Compound; Symmetry; Case; Method; Remark; Result
ScCo; Pm-3m; W substituting for Sc, 1 in 16; PET-OMat-S+D3(BJ) (machine-learned potential); -; energy of substitution 0.9 eV
RhIr6Mo; P-6m2, no. 187; -; PBEsol+DMFT; -; "maximum long-time d-shell magnetic moment in the paramagnetic phase 0.118 Bohr magnetons; largest instantaneous d-electron local moment 1.757 Bohr magnetons"
Au2Pd; R-3m, no. 166; -; PBEsol+DMFT; -; "maximum long-time d-shell magnetic moment in the paramagnetic phase 0.025 Bohr magnetons; largest instantaneous d-electron local moment 0.640 Bohr magnetons; m*/m_band 1.038"
CuBa2O3; Immm, no. 71; Ta-on-Cu substitution, substitution level 1/5; PBEsol+DMFT; -; "maximum long-time d-shell magnetic moment in the paramagnetic phase 0.758 Bohr magnetons; largest instantaneous d-electron local moment 0.918 Bohr magnetons"
Y4SiSeS2; P2/m, no. 10; Zr-on-Y substitution (next to 3 S, 1 Se and 2 Si), substitution level 1/16; hybrid DFT (HSE06); -; energy of substitution 1.2 eV
PbTi2Ba3O9; P-3m1, no. 164; neutral O vacancy (next to 1 Pb and 1 Ti), periodic cell with 30 atoms; hybrid DFT (HSE06); -; "computed widest gap in the density of states around EF 3.350 eV; computed HOMO-LUMO gap 3.350 eV"
ordered Mg0.5Hg0.5Se; Pmn21, no. 31; -; PET-OMAD-S (machine-learned potential); -; "G_VRH 13.02 GPa; Hill Young's modulus EH 35.78 GPa; VRH Poisson's ratio 0.374; longitudinal acoustic velocity (polycrystalline average) 3.337 km/s; transverse acoustic velocity vT in polycrystalline form 1.499 km/s; Debye temperature from elastic wave velocities 166.9 K"
BiSb7O4S8; I4mm, no. 107; -; r2SCAN+D3(BJ); -; "median optical transition energy E_med 1.788 eV; formation energy referenced to the P4/nmm phases of Bi2OS2 and Sb2OS2 -11.99 meV per atom"
NiRh4Ca2B4; Fmmm, no. 69; Cu-on-Rh substitution (site 1 of 2), substitution level 1/12; r2SCAN+rVV10; -; mean density of states in a window of roughly ±0.4 eV centred on EF 0.208 states/eV per atom
InCuPt2(100); I4/mmm, no. 139; 8.1 Å thick film; r2SCAN+SOC; -; surface energy γ 1.7 J m-2
L12 Co3Ta; Pm-3m, no. 221; As-on-Ta substitution, substitution level 1/8; rVV10; -; energy of substitution 1.7 eV
Pd6BaSb4; P-6m2, no. 187; neutral Sb vacancy (6-fold site), 33-atom cell, chemical potentials of the pure elements; DFT (PBEsol); -; ΔEf 1.7 eV
AlLa; Cmcm, no. 63; Ga-on-Al substitution (10-fold site), substitution level 1/16; HISS; -; mean density of states in a window of roughly ±0.4 eV centred on EF 0.443 states/eV per atom
andalusite (Al2SiO5); -; C-on-O substitution (site 4 of 4), substitution level 1/20; MACE-MPA-0 (machine-learned potential); -; energy of substitution 7.9 eV
ZrIn2Se3; P21/m, no. 11; Sb-on-Se substitution (3-fold site), substitution level 1/12; r2SCAN+rVV10+SOC; -; energy of substitution 1.9 eV
CuAg2Au5(100); I4/mmm, no. 139; 4.0 Å thick film; DFT (PBEsol); -; mean density of states in a window of roughly ±0.2 eV centred on EF 0.366 states/eV per atom
WFr2Br6(111); Fm-3m, no. 225; 18.5 Å thick film; DFT (r2SCAN); -; mean density of states in a window of roughly ±0.2 eV centred on EF 1.489 states/eV per atom
PtNaCsAs2(100); Cmcm, no. 63; 6.8 Å thick film; hybrid DFT (HSE06); -; surface energy γ 0.1 J m-2
Os2B3; P63/mmc, no. 194; Mo-on-Os substitution, substitution level 1/16; r2SCAN+SOC; doubtful: it includes the strain energy of another functional's geometry; energy of substitution -0.9 eV
Rh3Ca2As; R-3m, no. 166; neutral Ca vacancy, 24-atom cell, chemical potentials of the pure elements; DFT (PBEsol); -; ΔEf 2.5 eV
Ga5Cd3Mg; Fmm2, no. 42; -; HISS; -; computed bandgap energy 0.0 eV
BaRhCoSn2; P4/nmm; -; BEEF-vdW; -; mean density of states in a window of roughly ±0.4 eV centred on EF 0.896 states/eV per atom
Hf2Ge; I4/mcm, no. 140; -; HSEsol; -; mean density of states in a window of roughly ±0.4 eV centred on EF 0.300 states/eV per atom
HfVSi2O7; C2; neutral He interstitial, 33-atom cell; AK13; -; "total spin magnetic moment of the cell 9 Bohr magnetons; largest on-site spin moment 2.780 Bohr magnetons"